Calculated properties

An H atom (of a hydroxyl; nearest O at 0.972 and 2.34 Å; its O has In at 2.20 Å (which has 4 O), In at 2.25 Å (5 O), In at 2.34 Å (6 O)) at interstitial H (charge +1; as a hydroxyl; nearest metals In at 2.5 Å, In at 2.6 Å, In at 2.7 Å, Zn at 2.9 Å and Ga at 3.2 Å) in amorphous InGaZnO4 with a low mass density of 4.75 g cm⁻³ was studied in HSE06 on r²SCAN geometries (remark: such values missed their lab check, which had only other elements; a learned potential made the glass), where its quadrupole coupling C_Q of ²H equals 0.285 MHz and its field-gradient asymmetry η equals 0.01.